Simulation summary

Within DFT-PBEsol, monoclinic Pd₃Co₄Ni (Pm) (remark: doubtful) is found to have a near-Fermi-level density of states (DOS, window half-width ≈ 0.2 eV) of 1.043 states/eV per atom.
Within DFT-PBEsol, cubic Nb (Im3̄m) (+0.8% (110) biaxial strain) is found to have a near-Fermi-level density of states (DOS, window half-width ≈ 0.2 eV) of 1.525 states/eV per atom, an average Fermi velocity of 5.586 10⁵ m/s, a strain energy per atom of 0.698 meV/atom and a mean in-plane stress σ∥ (positive = tensile) of 0.984 GPa.
tetragonal V₂RhPd (P4/mmm) was studied in optB88-vdW, where its near-Fermi-level density of states (DOS, window half-width ≈ 0.2 eV) equals 1.018 states/eV per atom and its average Fermi velocity equals 3.588 10⁵ m/s.
Within DFT-PBEsol, YCuZnIn2 (I4mm) (on the lattice of YCuZnAl2) is found to have a near-Fermi-level density of states (DOS, window half-width ≈ 0.2 eV) of 0.374 states/eV per atom.
Within DFT (LDA), trigonal Rh₅PtNi₄ (P3m1) (-3.6% [0001] uniaxial strain) is found to have a near-Fermi-level density of states (DOS, window half-width ≈ 0.2 eV) of 1.878 states/eV per atom, a spin polarization ratio near the Fermi energy of -2.84 % and a highest spin magnetic moment among all atomic sites of 0.597 μB.
orthorhombic Hf₂Rh₂Zn (Immm) (cell parameters taken from Hf₂Co₂Zn) was studied in LAK, where its near-Fermi-level density of states (DOS, window half-width ≈ 0.2 eV) equals 0.680 states/eV per atom.
orthorhombic CoPt₂Cu₃ (Pmmm) (+1% (001) biaxial strain) was studied in DFT (LDA), where its near-Fermi-level density of states (DOS, window half-width ≈ 0.2 eV) equals 0.735 states/eV per atom, its spin polarization ratio near the Fermi energy equals -44.64 %, its highest spin magnetic moment among all atomic sites equals 1.772 μB, its orbital moment of the most magnetic element equals 0.013 μB, its strain energy per atom equals 2.780 meV/atom and its mean in-plane stress σ∥ (positive = tensile) equals 3.575 GPa.
Within EV93, tetragonal FeNi₅ (P4/mmm) ((001)-plane biaxial strain: +3%, cell clamped out of plane) is found to have a near-Fermi-level density of states (DOS, window half-width ≈ 0.2 eV) of 1.235 states/eV per atom, a spin polarization ratio near the Fermi energy of -73.32 % and a highest spin magnetic moment among all atomic sites of 2.755 μB.
monoclinic Nb₂TaMo₆ (C2/m) (-1.5% [100] uniaxial strain) was studied in r²SCAN-L, where its near-Fermi-level density of states (DOS, window half-width ≈ 0.2 eV) equals 0.510 states/eV per atom.
tetragonal ZrAg₆Al (P4/mmm) was studied in r²SCAN+SOC, where its near-Fermi-level density of states (DOS, window half-width ≈ 0.2 eV) equals 0.342 states/eV per atom.
hexagonal VTe₂ (P6₃mc) was studied in r²SCAN+rVV10, where its near-Fermi-level density of states (DOS, window half-width ≈ 0.2 eV) equals 0.694 states/eV per atom, its spin polarization ratio near the Fermi energy equals 74.64 % and its highest spin magnetic moment among all atomic sites equals 1.594 μB.
Within DFT-PBEsol, cubic MnCo₇ (Fm3̄m) (-0.5% (110) biaxial strain) is found to have a near-Fermi-level density of states (DOS, window half-width ≈ 0.2 eV) of 1.389 states/eV per atom, a spin polarization ratio near the Fermi energy of -26.45 %, a highest spin magnetic moment among all atomic sites of 2.027 μB, a strain energy per atom of 0.610 meV/atom and a mean in-plane stress σ∥ (positive = tensile) of -2.024 GPa.
cubic Ba₂IrPtS₆ (Fm3̄m) was studied in DFT-r2SCAN (remark: doubtful), where its near-Fermi-level density of states (DOS, window half-width ≈ 0.2 eV) equals 1.287 states/eV per atom.
cubic Au₂CuSn (Fm3̄m) was studied in PBEsol+SOC, where its near-Fermi-level density of states (DOS, window half-width ≈ 0.2 eV) equals 0.274 states/eV per atom and its average Fermi velocity equals 8.752 10⁵ m/s.
Within WC, trigonal TiTaNb (P3m1) is found to have a near-Fermi-level density of states (DOS, window half-width ≈ 0.2 eV) of 1.485 states/eV per atom and an average Fermi velocity of 2.868 10⁵ m/s.
Within MS-B86bl, rhombohedral Sc₂Rh₄ZnSn (R3̄m) is found to have a near-Fermi-level density of states (DOS, window half-width ≈ 0.2 eV) of 0.165 states/eV per atom.
Within WC, tetragonal ZrCoNi₂Al₄ (P4/mmm) (cell parameters taken from TiCoNi₂Al₄) is found to have a near-Fermi-level density of states (DOS, window half-width ≈ 0.2 eV) of 0.481 states/eV per atom.
Within LDA+SOC, HgMnTe2 (P3m1) (remark: not the ground state) is found to have a near-Fermi-level density of states (DOS, window half-width ≈ 0.2 eV) of 0.293 states/eV per atom, an average Fermi velocity of 2.260 10⁵ m/s and a highest spin magnetic moment among all atomic sites of 4.194 μB.
Within DFT-r2SCAN, monoclinic Pd₂Cu₂Sn (C2/m) is found to have a near-Fermi-level density of states (DOS, window half-width ≈ 0.2 eV) of 0.370 states/eV per atom.
tetragonal CaMnAsH (P4/nmm) (at 10 GPa) was studied in v2-sregTM, where its near-Fermi-level density of states (DOS, window half-width ≈ 0.2 eV) equals 0.323 states/eV per atom, its spin polarization ratio near the Fermi energy equals -22.81 % and its highest spin magnetic moment among all atomic sites equals 1.853 μB.
Within DFT-r2SCAN, orthorhombic Ni₂In (Cmcm) (-1.5% [100] uniaxial strain) is found to have a near-Fermi-level density of states (DOS, window half-width ≈ 0.2 eV) of 0.691 states/eV per atom, a strain energy per atom of 0.571 meV/atom and a σ_uniaxial (tensile > 0) of -0.737 GPa.
Within LDA (VWN), monoclinic Ir₃RhAl₄ (P2/m) is found to have a near-Fermi-level density of states (DOS, window half-width ≈ 0.2 eV) of 0.510 states/eV per atom.
Within DFT-PBEsol, orthorhombic PdCuAuIn (Pmmm) (at 4.5 GPa) is found to have a near-Fermi-level density of states (DOS, window half-width ≈ 0.2 eV) of 0.347 states/eV per atom and an average Fermi velocity of 7.864 10⁵ m/s.
Within LDA+SOC, tetragonal FeCoAl₂ (P4/mmm) is found to have a near-Fermi-level density of states (DOS, window half-width ≈ 0.2 eV) of 0.794 states/eV per atom, a highest spin magnetic moment among all atomic sites of 0.414 μB and a magnitude of the largest atomic orbital magnetic moment of 0.043 μB.